Calculated properties

With EV93, we obtain for NbMo2ReS8 (Pmm2) a density of states within about 0.4 eV of the Fermi level of 0.408 states/eV per atom.